Computed values

## high quartz (SiO2), +0.8% biaxial strain in the (0001) plane
PET-MAD-S 1.6 (machine-learned potential) results
ΔE vs. the undeformed cell: 0.776 meV per atom
direction-averaged in-plane stress σip (positive for tension): 1.139 GPa

## B2 RuTa
vdW-DF-cx results
remark: without LO-TO splitting
maximum zone-center phonon frequency (no LO-TO splitting): 146 1/cm

## GaCuO2 (space group R3m)
LDA results
near-Fermi-level density of states (DOS, window half-width ≈ 0.2 eV): 0.336 states/eV per atom

## GaCu2YO4 (space group P-3m1), on the lattice of ScCu2GaO4
GW (G₀W₀@PBE) results
computed VBM–CBM gap: 2.37 eV

## Al2InSc3N6 (space group P4mm), +1.6% biaxial strain in the (001) plane
AM05 results
computed VBM–CBM gap: 0.37 eV

## RuTaN2 (space group P-6), at 1.5 GPa
PBE results
near-Fermi-level density of states (DOS, window half-width ≈ 0.4 eV): 0.650 states/eV per atom

## AlGaN2 (space group R3m), -1.5% uniaxial strain along [11-20]
PBEsol results
average Poisson strain: 0.364 %

## InAl3N4 (space group Pm)
PBE results
ρ: 4.405 g/cc
average nearest-neighbour interatomic distance: 1.926 Å
a-axis lattice constant: 5.233 Å
lattice constant b: 3.221 Å
unit-cell parameter c: 5.631 Å
β angle of the conventional unit cell: 90.31 °

## rock-salt NaF
SCAN results
computed VBM–CBM gap: 7.05 eV
experiment: band gap 11.0 eV

## Bi2ZnSr2 (space group Ibam)
PBE+D3 results
cell volume per atom: 33.9 Å^3/atom

## ScIn2N3 (space group Cmc21), +1% uniaxial strain along [001], other dimensions held
MACE-MPA-0 (machine-learned potential) results
ΔE vs. the undeformed cell: 0.812 meV per atom
σ (uniaxial, tension positive): 1.655 GPa

## Bi5Sb3Se12 (space group Pm)
GFN1-xTB (tight binding) results
remark: doubtful: it relaxed to a cell whose proportions differ from the given one's by over 8%
cell volume per atom: 24.4 Å^3/atom

## MoWN2 (space group P-6m2)
SCAN results
near-Fermi-level density of states (DOS, window half-width ≈ 0.4 eV): 0.435 states/eV per atom

## orthorhombic perovskite MgGeO3, -1.5% uniaxial strain along [001]
PBEsol results
a-axis lattice constant: 5.160 Å
lattice constant b: 7.280 Å
unit-cell parameter c: 4.888 Å
ρ: 5.242 g/cc
average nearest-neighbour interatomic distance: 1.923 Å
shortest Ge–neighbor distance in the first coordination shell: 1.885 Å
experiment: unstrained MgGeO3 (ilmenite, R-3): density 4.97 g/cm³

## Ti2CaSrO6 (space group I4mm)
PBE results
cell volume per atom: 12.3 Å^3/atom

## Zr8CaPb7O24 (space group Pm-3m)
PBEsol results
remark: doubtful: it includes the strain energy of another functional's geometry
formation energy per atom: -2.59 eV/atom